First-principles data

O<sub>4</sub>SiTi (C2) was studied in PBE, where its formation energy equals -2.84 eV/atom.